Calculated properties

Within RPBE on rescaled rev-vdW-DF2 geometries, P in place of one Ru atom 3.9 Å below the stepped Ru(10-15) surface (remark: the same calculation in rev-vdW-DF2 missed its lab check on pure metals) is found to have an E_subst for P replacing Ru, with μ(P) = E(PH3, gas) − (3/2)E(H2, gas) and μ(Ru) = E(solid Ru) per atom of 0.67 eV.
Ag substituting for one Si atom in the top layer of the Co/Si-terminated CoSi(100) surface was studied in BEEF-vdW on rescaled rev-vdW-DF2 geometries (remark: the same calculation in rev-vdW-DF2 missed its lab check on pure metals; the clean slab may be magnetic), where its substitutional formation energy E_form (Ag supplied by solid silver, Si removed to solid silicon) equals 1.74 eV.
Ga in place of one Rh atom 3.3 Å below the Si-terminated MnP-type RhSi(011) surface (axes b < a < c) was studied in RPBE on rescaled rev-vdW-DF2 geometries (remark: the same calculation in rev-vdW-DF2 missed its lab check on pure metals; a whole plane shifted sideways, so it may depend on the slab's size), where its E_subst for Ga replacing Rh, with μ(Ga) = E(GaH3, gas) − (3/2)E(H2, gas) and μ(Rh) = E(solid Rh) per atom equals 0.89 eV.
Within r2SCAN+rVV10 on rescaled rev-vdW-DF2 geometries, one Ti atom filling a single Si vacancy in the top atomic layer of the Si-terminated (10-12) facet of NbSi2 (remark: the same calculation in rev-vdW-DF2 missed its lab check on pure metals) is found to have a substitutional formation energy E_form (Ti supplied by solid titanium, Si removed to solid silicon) of 1.30 eV and an energy of the impurity at this site relative to the same kind of site 4.1 Å deep (negative means more stable here) of 0.34 eV.
Within RPBE on rescaled rev-vdW-DF2 geometries, W in place of one Si atom 0.3 Å below the Si-terminated C49-TiSi2(021) surface (axes a < c < b) (remark: the same calculation in rev-vdW-DF2 missed its lab check on pure metals; the real surface would probably be partly covered by its own adatoms) is found to have a substitutional formation energy E_form (W supplied by solid tungsten, Si removed to solid silicon) of 2.48 eV and an energy of the impurity at this site relative to the same kind of site 5.1 Å deep (negative means more stable here) of 0.00 eV.
Within BEEF-vdW on rescaled rev-vdW-DF2 geometries, Ge in place of one Si atom 0.6 Å below the Si-terminated hexagonal MoSi2(10-11) surface (remark: the same calculation in rev-vdW-DF2 missed its lab check on pure metals) is found to have a substitutional formation energy E_form (Ge supplied by solid germanium, Si removed to solid silicon) of -0.08 eV and an energy of the impurity at this site relative to the same kind of site 4.5 Å deep (negative means more stable here) of -0.82 eV.
a single Zn_Rh defect on a site 2.2 Å under the stepped (211) surface of Rh was studied in BEEF-vdW on rescaled rev-vdW-DF2 geometries (remark: the same calculation in rev-vdW-DF2 missed its lab check on pure metals), where its substitutional formation energy E_form (Zn supplied by solid zinc, Rh removed to solid rhodium) equals -0.76 eV and its energy of the impurity at this site relative to the same kind of site 4.5 Å deep (negative means more stable here) equals -0.35 eV.
the Si-terminated NiSi2(111) surface with one Si atom at 1.4 Å depth replaced by Pt was studied in rev-vdW-DF2 (remark: this method missed its lab check on pure metals), where its substitutional formation energy E_form (Pt supplied by solid platinum, Si removed to solid silicon) equals -0.33 eV and its energy of the impurity at this site relative to the same kind of site 4.6 Å deep (negative means more stable here) equals 0.31 eV.
a single bromine atom substituted into the niobium lattice 4.6 Å beneath the (110) face was studied in BEEF-vdW on rescaled rev-vdW-DF2 geometries (remark: the same calculation in rev-vdW-DF2 missed its lab check on pure metals), where its substitution energy of Br for Nb (Br referenced to gas-phase HBr minus ½ H2, Nb to solid Nb) equals 1.86 eV.
Within r2SCAN+rVV10 on rescaled rev-vdW-DF2 geometries, F in place of one Mo atom 4.0 Å below the stepped Mo(321) surface (F relaxes off the site) (remark: the same calculation in rev-vdW-DF2 missed its lab check on pure metals) is found to have a substitution energy of F for Mo (F referenced to gas-phase HF minus ½ H2, Mo to solid Mo) of 3.76 eV.
a single boron atom substituted into the copper lattice 4.1 Å beneath the (111) face was studied in r2SCAN+rVV10 on rescaled rev-vdW-DF2 geometries (remark: the same calculation in rev-vdW-DF2 missed its lab check on pure metals), where its E_subst for B replacing Cu, with μ(B) = E(BH3, gas) − (3/2)E(H2, gas) and μ(Cu) = E(solid Cu) per atom equals 0.76 eV.
Within BEEF-vdW on rescaled rev-vdW-DF2 geometries, the Si-terminated TaSi2(10-12) surface with one Si atom at 1.9 Å depth replaced by Hf (remark: the same calculation in rev-vdW-DF2 missed its lab check on pure metals) is found to have a substitutional formation energy E_form (Hf supplied by solid hafnium, Si removed to solid silicon) of 1.82 eV and an energy of the impurity at this site relative to the same kind of site 4.2 Å deep (negative means more stable here) of 0.20 eV.
Within rev-vdW-DF2, a single Ga-for-Al substitution in the surface plane of NiAl(110) with mixed Al/Ni termination (remark: this method missed its lab check on pure metals) is found to have an E_subst for Ga replacing Al, with μ(Ga) = E(GaH3, gas) − (3/2)E(H2, gas) and μ(Al) = E(solid Al) per atom of -1.29 eV and an energy of the impurity at this site relative to the same kind of site 4.2 Å deep (negative means more stable here) of -0.38 eV.
Within RPBE on rescaled rev-vdW-DF2 geometries, the Al-terminated Al3Ti(110) surface with one Al atom at 1.1 Å depth replaced by Ni (remark: the same calculation in rev-vdW-DF2 missed its lab check on pure metals) is found to have a ΔE_subst with ferromagnetic Ni(s) as source and Al(s) as sink of 0.56 eV and an energy of the impurity at this site relative to the same kind of site 4.0 Å deep (negative means more stable here) of -0.29 eV.
a single arsenic atom substituted into the platinum lattice 4.6 Å beneath the (111) face was studied in rev-vdW-DF2 (remark: this method missed its lab check on pure metals), where its E_subst for As replacing Pt, with μ(As) = E(AsH3, gas) − (3/2)E(H2, gas) and μ(Pt) = E(solid Pt) per atom equals -0.90 eV.
Within BEEF-vdW on rescaled rev-vdW-DF2 geometries, a single indium atom substituted into the tungsten lattice 4.4 Å beneath the (110) face (remark: the same calculation in rev-vdW-DF2 missed its lab check on pure metals) is found to have an E_subst for In replacing W, with μ(In) = E(InH3, gas) − (3/2)E(H2, gas) and μ(W) = E(solid W) per atom of 0.04 eV.
a single Pt_Ir defect on a site 0.7 Å under the stepped (211) surface of Ir was studied in BEEF-vdW on rescaled rev-vdW-DF2 geometries (remark: the same calculation in rev-vdW-DF2 missed its lab check on pure metals), where its substitutional formation energy E_form (Pt supplied by solid platinum, Ir removed to solid iridium) equals -0.19 eV and its energy of the impurity at this site relative to the same kind of site 4.6 Å deep (negative means more stable here) equals -0.47 eV.
Ti in place of one N atom 0.8 Å below the N-terminated ε-TaN(10-11) surface (off-site relaxation of Ti) was studied in r2SCAN+rVV10 on rescaled rev-vdW-DF2 geometries (remark: the same calculation in rev-vdW-DF2 missed its lab check on pure metals), where its substitution energy (Ti taken from solid Ti, N returned to gaseous NH3 minus 3/2 H2) equals 2.08 eV.
Within BEEF-vdW on rescaled rev-vdW-DF2 geometries, Sb substituting for one Ru atom at a depth of 2.2 Å in Ru/Si-terminated RuSi(110) (CsCl structure) (remark: the same calculation in rev-vdW-DF2 missed its lab check on pure metals; metastable, as a structure with a displaced host atom lies over 1 eV lower) is found to have an E_subst for Sb replacing Ru, with μ(Sb) = E(SbH3, gas) − (3/2)E(H2, gas) and μ(Ru) = E(solid Ru) per atom of 3.13 eV and an energy of the impurity at this site relative to the same kind of site 4.2 Å deep (negative means more stable here) of -1.06 eV.
Within BEEF-vdW on rescaled rev-vdW-DF2 geometries, the Al-terminated Al3Ta(110) surface with one Al atom at 4.0 Å depth replaced by Cu (remark: the same calculation in rev-vdW-DF2 missed its lab check on pure metals) is found to have a substitutional formation energy E_form (Cu supplied by solid copper, Al removed to solid aluminum) of 0.65 eV.
one Br atom replacing one Si atom 2.5 Å under the Si-terminated (112) face of WSi2 in its tetragonal form was studied in r2SCAN+rVV10 on rescaled rev-vdW-DF2 geometries (remark: the same calculation in rev-vdW-DF2 missed its lab check on pure metals; metastable, as a structure with a displaced host atom lies lower), where its substitution energy of Br for Si (Br referenced to gas-phase HBr minus ½ H2, Si to solid Si) equals 4.33 eV and its energy of the impurity at this site relative to the same kind of site 4.4 Å deep (negative means more stable here) equals -0.11 eV.
Within r2SCAN+rVV10 on rescaled rev-vdW-DF2 geometries, W in place of one Sc atom 4.9 Å below the Al/Sc-terminated Al3Sc(111) surface (remark: the same calculation in rev-vdW-DF2 missed its lab check on pure metals) is found to have a substitutional formation energy E_form (W supplied by solid tungsten, Sc removed to solid scandium) of 2.06 eV.
Within r2SCAN+rVV10 on rescaled rev-vdW-DF2 geometries, B substituting for one Ti atom at a depth of 5.1 Å in Si/Ti-terminated Ti5Si3(0001) (off-site relaxation of B) (remark: the same calculation in rev-vdW-DF2 missed its lab check on pure metals; the slab may have a lower magnetic state) is found to have an E_subst for B replacing Ti, with μ(B) = E(BH3, gas) − (3/2)E(H2, gas) and μ(Ti) = E(solid Ti) per atom of 2.32 eV.
Within BEEF-vdW on rescaled rev-vdW-DF2 geometries, a single tungsten atom substituted into the aluminum lattice 2.4 Å beneath the (111) face (remark: the same calculation in rev-vdW-DF2 missed its lab check on pure metals) is found to have a substitutional formation energy E_form (W supplied by solid tungsten, Al removed to solid aluminum) of -0.04 eV and an energy of the impurity at this site relative to the same kind of site 4.7 Å deep (negative means more stable here) of 0.38 eV.